With GGA-PBEsol, we obtain for Ca2ThS4 in Cmmm an enthalpy of formation of -2.1 eV per atom. With HSE, we obtain for monoclinic ordered Si0.5Sn0.25Ge0.25 in #9 (+2% strain applied along the [001] axis) a theoretical minimum direct band gap of 1.084 eV, a strain energy Es of 3.873 meV/atom and a σ_uniaxial (tensile > 0) of 2.591 GPa. Calculations on L11 AgPd in #166 with GGA-PBEsol yield a V/N of 15 Å^3/atom. With GGA-PBEsol, we obtain for orthorhombic Cd3STe2 in #44 a lowest Γ-point phonon frequency excluding acoustic modes (imaginary reported as negative) of 35.10 cm^-1. With r²SCAN, we obtain for cubic F3HLi4 in #221 (applied [110]–[001] shear of +1.5%) a static dielectric constant of 9. With GGA-PBEsol, we obtain for Ta3Nb3As3Sb2P in C2 a V/N of 18 Å^3/atom. With r²SCAN, we obtain for GaAl2P3 in C2221 a lowest Γ-point phonon frequency excluding acoustic modes (imaginary reported as negative) of 106.8 cm^-1, an average κL at room temperature of 38.56 W/m-K and an orientation-averaged phonon thermal conductivity at room temperature for isotopically pure material of 39.47 W/m-K. Calculations on rhombohedral cadmium zinc selenide (CdZn6Se7) in #160 with r²SCAN yield a harmonic mean of the directional hole effective masses of 0.442 m0.